Computed values

## ordered Sn0.5Ge0.5Se0.5Te0.5 (R3m, no. 160), -3% biaxial strain in the (0001) plane
DFT (PBEsol) results
energy relative to the unstrained cell: 13.43 meV/atom
mean in-plane stress, positive in tension: -2.773 GPa

## SrSiO3 (Pm-3m, no. 221), +3% uniaxial strain along [110], other dimensions held
rigid-ion Morse (force field) results
energy relative to the unstrained cell: 11.48 meV/atom
uniaxial stress, positive in tension: 11.32 GPa

## RbC2N2Br (C2/m), -2.25% biaxial strain in the (001) plane, other dimensions held
WC results
remark: doubtful
energy relative to the unstrained cell: 1.894 meV/atom
mean in-plane stress, positive in tension: -0.360 GPa

## ordered Hf0.5Zr0.5O2 (Pmn21, no. 31), -3% uniaxial strain along [100]
PET-OMAD-S (machine-learned potential) results
energy relative to the unstrained cell: 7.727 meV/atom
uniaxial stress, positive in tension: -8.298 GPa

## Ga2AlN3 (I-4m2, no. 119), -1.5% biaxial strain in the (110) plane
PBEsol+D3(BJ) results
energy relative to the unstrained cell: 4.136 meV/atom
mean in-plane stress, positive in tension: -4.152 GPa

## InSbS3 (Cmc21), +1.2% uniaxial strain along [010]
PBEsol+D3(BJ) results
energy relative to the unstrained cell: 0.615 meV/atom
uniaxial stress, positive in tension: 0.720 GPa

## Hg2Zn4S5Se (R3m, no. 160), +1% biaxial strain in the (0001) plane
DFT (r2SCAN) results
energy relative to the unstrained cell: 1.594 meV/atom
mean in-plane stress, positive in tension: 1.139 GPa

## Cs2MgI2Cl2 (I4/mmm), -2.25% uniaxial strain along [100]
SCAN+rVV10 results
energy relative to the unstrained cell: 1.421 meV/atom
uniaxial stress, positive in tension: -0.536 GPa